Simulation summary

Crystal; Case; Functional; Remark; Mean static electronic polarizability ⟨α⟩ [Å3]
gaseous LaH(OEt)2; name: diethoxohydridolanthanum; ωB97M-V without VV10//ωB97X-D3(BJ); not checked against measurements; 16.8
gaseous Fe(CO)3(py); name: tricarbonyl(pyridine)iron; ωB97M-V without VV10//ωB97X-D3(BJ); not checked against measurements; 21.8
gaseous CoCp(CO)(SMe2); name: carbonyl(cyclopentadienyl)(dimethyl sulfide)cobalt; ωB97M-V without VV10//ωB97X-D3(BJ); "not checked against measurements; a ground state's spin is unsure"; 21.2
gaseous Ni(vtms)(CO)3; name: tricarbonyl(vinyltrimethylsilane)nickel; ωB97M-V without VV10//ωB97X-D3(BJ); not checked against measurements; 23.4